Calculated properties

Formula & Space group & Method & Electron effective mass [m_e] \\
\hline
BiSbO2I2 & Pmma & r²SCAN+D4 & 0.32 \\
Mg3B2O6 & R-3c & r²SCAN+rVV10 & 0.47 \\
NaCdP (sodium cadmium phosphide) & Pnma & r2SCAN & 0.10 \\
CaGaAlO4 (calcium gallium aluminum oxide) & P1 & r2SCAN & 0.43 \\
CdSiAs2 & Pna2_1 & r²SCAN+rVV10 & 0.10 \\
GaAlSe3 (gallium aluminum selenide) & Cc & r²SCAN+rVV10 & 0.32 \\
GaCuSi2As4 & P-42c & r2SCAN & 0.18 \\
CsZnP (cesium zinc phosphide) & P4/nmm & r²SCAN+rVV10 & 0.27 \\
Cs2HgO2 (cesium mercury oxide) & I4/mmm & r2SCAN & 0.99 \\
BiBr3 & R-3 & r²SCAN+D4 & 0.81 \\
RaBaSn2O6 (radium barium tin oxide) & P-6m2 & r2SCAN & 0.27 \\
CuAlSi2As4 & Pc & r2SCAN & 0.37 \\